First-principles data

Calculations on Sr4CaO5 (space group I4/m) with r2SCAN+rVV10 yield a theoretical density of 4.79 g/cc, an E_compound − E_competing phases of 20 meV/atom and an energy of cohesion of 5.49 eV per atom.
Calculations on Ta3In (space group P4/mmm) with r2SCAN yield a theoretical density of 14.60 g/cc, an E_compound − E_competing phases of 6 meV/atom, an energy of cohesion of 6.57 eV per atom and an electronic DOS g(E_F) of 0.49 per eV per atom.
Calculations on rocksalt yttrium monotelluride (space group #225) with r2SCAN yield a theoretical density of 6.14 g/cc, an E_compound − E_competing phases of 35 meV/atom, an energy of cohesion of 4.72 eV per atom and an electronic DOS g(E_F) of 0.58 per eV per atom.
With r2SCAN, we obtain for ScCu6Si2 (space group #123) a theoretical density of 6.75 g/cc, an E_compound − E_competing phases of 39 meV/atom, an energy of cohesion of 4.34 eV per atom and an electronic DOS g(E_F) of 0.33 per eV per atom.
With PBEsol, we obtain for Sr2La2O5 (space group #63) a theoretical density of 5.76 g/cc and an E_compound − E_competing phases of 57 meV/atom.
With r2SCANh, we obtain for PbTi8O3(CO3)15 (space group #1) a theoretical density of 2.93 g/cc.
Calculations on SnVO4 (space group #109) with r2SCAN+U yield a theoretical density of 5.90 g/cc and an E_compound − E_competing phases of 40 meV/atom.
With r2SCAN, we obtain for Na2ZnO2 (space group #14) a theoretical density of 3.65 g/cc, an E_compound − E_competing phases of 37 meV/atom and an energy of cohesion of 3.36 eV per atom.
Calculations on K3Mn2O8 (space group #166) with r2SCAN+U yield a theoretical density of 2.95 g/cc, an E_compound − E_competing phases of 43 meV/atom and an electronic DOS g(E_F) of 0.29 per eV per atom.
Calculations on CdInPSe (space group #31) with r2SCAN yield a theoretical density of 5.15 g/cc, an E_compound − E_competing phases of 14 meV/atom and an energy of cohesion of 2.90 eV per atom.
Calculations on BaLa2Te4 (space group #62) with r2SCAN yield a theoretical density of 5.72 g/cc, an E_compound − E_competing phases of 2 meV/atom and an energy of cohesion of 4.66 eV per atom.
With r2SCAN, we obtain for Li8CrO6 (space group #185) a theoretical density of 2.43 g/cc, an E_compound − E_competing phases of 6 meV/atom and an energy of cohesion of 4.31 eV per atom.